Computed values

formula  space group  functional  absorption cross section per unit volume of a small sphere in water from 400 to 700 nm [μm²/μm³]  absorption cross section per unit volume of a small sphere in water from 700 to 1350 nm [μm²/μm³]
monoclinic La1 Ni2 Sn2  P2₁/m, No. 11  r2SCAN  19  8.0
monoclinic Al2 Sc3 Zn2  C2/m, No. 12  r2SCAN  14  4.9
orthorhombic Ir3 Ni3 Ti2  Pmmm, No. 47  r2SCAN  6.8  2.9
orthorhombic Au1 N1 Ni3  Pmmm, No. 47  r2SCAN  17  4.7